Formula	Case	Theory	Remark	Result
*CH3CH2I → *CH2CH2I + *H on Ir(111) predosed with fluorine to 11.6 atoms nm⁻²	A = 1.03 nm²	RPBE//rev-vdW-DF2	not checked against measurements	energy change of the surface reaction, each species adsorbed on its own 0.68 eV
single Zn atom on suspended single-layer 1T-TiS2 with one V_S in the top face	adsorbed from below	r2SCAN+rVV10	the spin state depends on the k-mesh	Zn magnetic moment (Hirshfeld) 0.00 Bohr magnetons; total magnetization 3.88 Bohr magnetons
α-cristobalite SiO2(101) with 4.9 single silanols per nm²	reaction Ga-O-H* + ZrCl4 → Ga-O-ZrCl3* + HCl (next cycle's ligand exchange; following O-H* + GaMe3 → O-GaMe2* + CH4 and then O-GaMe2* + H2O → O-GaMe(OH)* + CH4 and then O-GaMe(OH)* + H2O → O-Ga(OH)2* + CH4; the grafted Ga is bonded to one O and one OH of the surface), 1.63 nm² cell	r2SCAN+rVV10	the starting surface has a lower form	TS bond length of the new H-Cl bond 1.30 Å; TS bond length of the new Zr-O bond 1.97 Å; TS bond length of the scissile O-H bond 1.95 Å; TS bond length of the scissile Zr-Cl bond 2.96 Å
wurtzite-type AlN with strontium substituted on 12.5% and tin on 12.5% of the cation sites	fully relaxed, one Al36Sr6Sn6N48 SQS, lowest unconstrained polarization switching pathway found for 48 f.u.	r2SCAN+rVV10	-	transition-state volume per cation 24.44 Å^3; (c/a)_TS 1.626; calculated band gap (at the transition state) 1.3 eV